{"compound": "CaSn₃S₄", "space_group": "Pm, no. 6", "method": "r²SCAN+rVV10 and r²SCAN", "longitudinal piezoelectric e constant maximised over direction [C/m²]": 0.98, "longitudinal d_max [pC/N]": 32.5, "largest shear piezoelectric modulus d [pC/N]": 69.5, "magnitude of d_h [pC/N]": 5.2, "max. longitudinal piezo voltage constant g [mV m/N]": 108, "maximum k_t² [%]": 5.3}
{"compound": "InAl₂N₃", "space_group": "Cc, no. 9", "system": "temperature: 300 K", "method": "r2SCAN meta-GGA", "median phonon mean free path for heat conduction [nm]": 500, "median v_g (heat carriers) [km s⁻¹]": 4.4, "κ-weighted median phonon relaxation time [ps]": 110}
{"compound": "Sc2(TeO3)3", "space_group": "P63/m", "method": "r2SCAN meta-GGA", "vibrational free energy at 50 K [meV atom⁻¹]": 64, "vibrational free energy at 100 K [meV atom⁻¹]": 62, "vibrational free energy at 200 K [meV atom⁻¹]": 50, "vibrational free energy at 298 K [meV atom⁻¹]": 30, "vibrational free energy at 600 K [meV atom⁻¹]": -67, "vibrational free energy at 1000 K [meV atom⁻¹]": -250}
{"compound": "La₂Cl₅", "space_group": "P2₁/m, no. 11", "method": "r²SCAN+rVV10", "mean on-site force constant Φ_ii of La [N/m]": 128, "mean on-site force constant Φ_ii of Cl [N/m]": 64}
{"compound": "ferroelectric LiTaO3", "space_group": "R3c", "method": "r2SCAN meta-GGA", "electron-phonon contribution to the band gap temperature coefficient at 300 K (fixed lattice) [meV/K]": -0.80, "electron-phonon zero-point renormalization of the band gap (fixed lattice) [meV]": -592, "electron-phonon renormalization of the band gap at 300 K (fixed lattice) [meV]": -729}
{"compound": "NbRhGe", "space_group": "Pnma, no. 62", "method": "HSE06 + SOC", "intrinsic a-axis thermopower at 300 K [uV/K]": 20, "intrinsic a-axis thermopower at 600 K [uV/K]": 26, "intrinsic a-axis thermopower at 900 K [uV/K]": 30, "thermoelectric power of the undoped crystal parallel to the b axis at 300 K [uV/K]": 9, "thermoelectric power of the undoped crystal parallel to the b axis at 600 K [uV/K]": 4, "thermoelectric power of the undoped crystal parallel to the b axis at 900 K [uV/K]": 2}
{"compound": "Nd₂AlO₃N", "space_group": "I4mm, no. 107", "system": "temperature: 600 K", "method": "r2SCAN meta-GGA", "upper cut-off frequency enclosing 50% of the integrated spectral thermal conductivity κ(ω) for 100 nm grains [1/cm]": 119, "upper cut-off frequency enclosing 90% of the integrated spectral thermal conductivity κ(ω) for 100 nm grains [1/cm]": 495}
{"compound": "La3Mg3Pt2Cu", "space_group": "P-62m", "method": "PBEsol + SOC", "SC gap [meV]": 0.10, "superconducting London penetration depth [nm]": 78, "coherence length [nm]": 450, "electronic specific heat coefficient γ including electron-phonon enhancement [mJ/(K² mol of formula units)]": 25, "N(E_F) for both spins [per eV per atom]": 0.79, "plasma frequency [eV]": 3.1}